Within hybrid DFT (HSE06), TaNb2AsP2 in Imm2 is found to have a calculated E_LUMO − E_HOMO of 0.000 eV.
Within SCAN, Cl replacing Se (Cl_{Se}) (next to 1 Sn and 2 W) in a sheet of W2SnS4Se2 (25% Cl) is found to have a calculated E_LUMO − E_HOMO of 0.000 eV.
A neutral Sc vacancy (site 2 of 3) in Sc6Cu2O in P21/c (36-atom cell) was studied in r2SCAN+D3(BJ), where its calculated E_LUMO − E_HOMO equals 0.000 eV.
Within hybrid DFT (HSE06), Ga replacing Te (Ga_{Te}) (site 1 of 3) in α-arsenic(III) telluride in #12 (1 in 18) is found to have a calculated E_LUMO − E_HOMO of 0.000 eV.
Nb substituting for W in Ca2MnWO6 in P21/c (1 in 4) was studied in DFT (PBEsol) (remark: not the ground state), where its calculated E_LUMO − E_HOMO equals 0.000 eV.
Si8C7Ge in #216 was studied in rVV10, where its calculated E_LUMO − E_HOMO equals 0.000 eV.
K replacing Ba (K_{Ba}) in BaCuP2O7 in #2 (1 in 4) was studied in hybrid DFT (HSE06), where its calculated E_LUMO − E_HOMO equals 0.215 eV, its net μ_spin per cell equals 3 Bohr magnetons and its maximum atom-resolved spin moment equals 0.788 Bohr magnetons.
Within optB88-vdW, Hg replacing Ga (Hg_{Ga}) (site 2 of 2) in ordered In0.25Ga0.5Al0.25As in #6 (1 in 8) is found to have a calculated E_LUMO − E_HOMO of 0.000 eV.
A neutral vacancy on the B sublattice (V_{B}) in Ba2SrB2O6 in #12 (33-atom cell) was studied in DD-RSH-CAM, where its calculated E_LUMO − E_HOMO equals 5.464 eV, its net μ_spin per cell equals 3 Bohr magnetons and its maximum atom-resolved spin moment equals 1.082 Bohr magnetons.
dicalcium plumbide in #62 was studied in hybrid DFT (HSE06), where its calculated E_LUMO − E_HOMO equals 0.050 eV.
Ga replacing Sn (Ga_{Sn}) (site 3 of 3) in Pb5Sn3S4Se4 in #25 (1 in 6) was studied in hybrid DFT (HSE06), where its calculated E_LUMO − E_HOMO equals 0.000 eV.
rhombohedral graphite (C) in R-3m was studied in PBE0-1/3, where its calculated E_LUMO − E_HOMO equals 0.095 eV.